First-principles data

1. FeCo2 in P-6m2, (11-20) surface, 7.3 Å slab: DFT (PBEsol) (remark: doubtful: the cells may differ in a second way, such as a distortion that only some of them made, so their differences needn't come from the stated change) distance between the top and bottom atomic planes of the slab 6.443 angstrom
2. Fe2Ni in P-3m1, (10-10) surface, 16.8 Å slab: MEAM (force field) surface formation energy 2.35 J m-2
3. Zn4Pb3GeO8, sheet: DFT (PBE) (remark: doubtful) ionisation energy 4.10 eV
4. SnSi5C6 in P31m: GLLB-SC effective mass of electrons 0.41 m_e
5. Pb2SnSe3 in Immm: DFT (PBEsol) ΔHf -0.51 eV/atom
6. CuPt-ordered GaP0.5As0.5, (11-20) surface, 5.9 Å slab: r2SCAN meta-GGA ionisation energy 5.44 eV
7. ordered Si1.5Ge0.5C in C2, (100) surface, 5.0 Å slab: SevenNet-0 (machine-learned potential) surface formation energy 1.00 J m-2
8. rocksalt tin telluride in Fm-3m, (001) surface, 12.6 Å slab: DFT (PBEsol) (remark: doubtful: the k-points may have missed a band edge, or a crossing of bands) conduction band minimum below the vacuum level 3.62 eV [experiment: SnTe (cubic, Fm-3m): electron affinity = 4.5 eV (298 K)]
9. ordered Sn0.5Si0.25Ge0.25S2 in C2: DFT (PBE) (remark: doubtful) effective mass of electrons 0.45 m_e
10. MnGaSn in P4/nmm, (100) surface, 6.1 Å slab: DFT-LDA magnetic moment per atom 0.83 μB/atom
11. La6In2CO in P4/mmm, N_O defect, 1 of 4 replaced: r2SCAN meta-GGA (remark: doubtful: it includes the strain energy of another functional's geometry) substitutional energy 2.81 eV
12. silver(II) oxide (AgO) in P42/mmc, neutral V_O defect, 32-atom host supercell: PBE+D4 mean density of states in a window of roughly ±0.4 eV centred on EF 0.416 states/eV per atom
13. wurtzite ZnSe in P63mc, (10-10) surface, 7.0 Å film: HSE06+D3(BJ) conduction band minimum below the vacuum level 3.49 eV [experiment: ZnSe (F-43m): electron affinity = 4.09 eV (300 K)]
14. shandite-type Rh3Pb2S2: r2SCAN+rVV10 mean density of states in a window of roughly ±0.4 eV centred on EF 0.493 states/eV per atom
15. ordered In0.5Al0.5N in P3m1, C_N defect (next to 4 Al), C doping level: 6.25%: DFT (PBE) (remark: doubtful) net spin magnetization integrated over the cell 1 μ_B
16. IrPt in P4/mmm: DFT (PBE) (remark: doubtful) mixing energy relative to Pt and Ir in the Fm-3m structure 111.0 meV per atom